First-principles data

Formula, Case, Functional, Remark, Result
gas-phase reaction SeCl2 + NH3 → SeCl(NH2) + HCl, -, r2SCAN-D4//PBE0-D3(BJ), not checked against measurements; the saddle lies below the separated products; the barrier from the reactants' complex may be much higher, "ΔH^‡ at 298 K for one step, referenced to isolated reactants -4.9 kJ mol⁻¹"
bcc Mo bicrystal with interstitial N at its Σ3 (111)[1-10] symmetric tilt boundary, "0 K tensile test normal to the grain boundary with no lateral cell relaxation, one N atom for every 0.17 nm² of boundary, 30-site bicrystal model measuring 4.5 Å in its narrowest direction with a boundary every 14 Å", RPBE, not checked against measurements, relative difference in ideal tensile strength (segregated minus clean boundary) -10.4 %
amorphous Ga2O3, "Ga atom (neighbours O at 1.82, 1.83, 1.88 and 1.96 Å; nearest metal Ga at 3.16 Å; 2.49 Å from the defect) at interstitial H (charge +1; as a hydroxyl; nearest metals Ga at 2.5 Å, Ga at 2.7 Å, Ga at 2.8 Å, Ga at 2.8 Å and Ga at 2.8 Å)", r2SCAN ΔSCF, "not checked against measurements; a learned potential made the glass; without the cell's charged background, about 0.2 eV higher per unit of positive charge", Ga 2p XPS binding energy shift vs. the mean over Ga atoms in the defect-free film 0.51 eV
rearranged F-bearing amorphous HfO2 surface at an adsorbed HF coverage of 0.8 nm⁻², cell area 1.20 nm², r2SCAN+rVV10, one patch of a glass that a learned potential made, back-bond scission count per cell 0.0
"Sc-substituted polar orthorhombic Hf0.5Zr0.5O2 with Sc on 6.25% of cation sites, having compensating vacancies on 1.56% and uncompensated vacancies on 1.56% of its O sites", "stress-free, one Hf15Zr15Sc2O62 SQS, monodomain, 1 = long axis, 3 = polarization direction with fluorite as the nonpolar reference", r2SCAN+rVV10, not checked against measurements, C44 86 GPa; C55 85 GPa; C66 120 GPa
an O vacancy near the interface of amorphous SiO2 on amorphous InGaZnO4 (model 2), 3.4 Å into the amorphous InGaZnO4 from interface 2, DFT (r2SCAN), one site in one model; a metastable level in HSE06; the glass itself may hold the carrier; the same calculation in HSE06 missed its lab check, thermodynamic charge-state transition energy (+1/0) measured from the valence band top of amorphous InGaZnO4 1.24 eV
the fourth transition state in the aqueous cleavage of the Ge-Ge bond of GeF3-GeH3 (a cluster model of germanium) by HF2⁻, "3 further explicit waters, etchant at 1 mol/L, associative path; at this point: 2 H transfers", B3LYP-D4/C-PCM, -, Ge–Ge(leaving group) distance 5.387 Å; modulus of the imaginary frequency ωi 536 1/cm
non-crystalline Ga-Zn oxide of metal composition Ga:Zn = 1:5, "Zn atom (bonded to 4 O at 1.88 to 2.12 Å), pristine, quenched model 2", DFT (r2SCAN), "such values missed their lab check; a learned potential made the glass; the sign means little, as η is near 1", ⁶⁷Zn quadrupole coupling constant (C_Q) -31.7 MHz; EFG asymmetry parameter η 0.90
reaction [Al(H2O)6]³⁺ + Cl⁻ ⇌ [AlCl(H2O)5]²⁺ + H2O in aqueous solution, -, ωB97M-V/C-PCM//B3LYP-D4 with no outer waters, the same calculation in ωB97M-V/SMD missed its lab check, log₁₀ K_bind (25 °C) 8.6
O interstitial at the (10-12) twin boundary in WC-type TaN, areal solute density 1/0.69 nm⁻², RPBE, not checked against measurements, "Rice-Wang change in work of separation per solute atom, solute at its most stable site on either fracture surface (negative if embrittling) -2.64 eV"
zinc-blende Si0.5Ge0.5, "complex of a F interstitial and a missing Ge atom (F_i–v_Ge), an ordered alloy, charge -1, spin 1, about Cs symmetry, nucleus: Si with 4 Ge at 2.40 to 2.41 Å, 2.41 Å from the atom with the most spin, mean of 2 alike", hybrid DFT (HSE06), -, spin-up minus spin-down electron count in the atom's Voronoi cell 0.052 electrons; Ns↑ − Ns↓ in the atom's PAW sphere 0.003 electrons; p-projected spin magnetization within the atom's PAW sphere 0.013 electrons; integrated d spin density inside the atomic PAW sphere 0.003 electrons
amorphous In-Ga-Zn oxide (In:Ga:Zn = 4:2:3), "Ga atom (neighbours O at 1.81, 1.84, 1.85 and 1.93 Å; nearest metal Ga at 3.15 Å; 3.72 Å from the defect) at interstitial H (charge +1; as a hydroxyl; nearest metals Ga at 2.3 Å, Zn at 2.4 Å, Ga at 2.8 Å, In at 3.1 Å and Zn at 3.2 Å)", DFT (r2SCAN), such values missed their lab check; a learned potential made the glass, ⁷¹Ga quadrupolar coupling constant C_Q -19.0 MHz; EFG asymmetry parameter η 0.85